DFT results

bare Ir(111) surface, surface Ir atom (bonded to 9 Ir, and to W of the adsorbate; 0.1 Å above the adsorbate-free surface's top heavy atom) beside the adsorbed product of the step WCl5 → WCl4* + Cl*, adsorbate coverage of 0.98 per nm²
functional: RPBE ΔSCF on r²SCAN+rVV10 geometries
remark: its lab check passed, but had no case like this; the product may have lower forms
BE(Ir 4f7/2) relative to the Fermi edge with single-line experimental calibration: 60.79 eV
Ir 4f7/2 binding energy shift relative to the substrate peak: -0.02 eV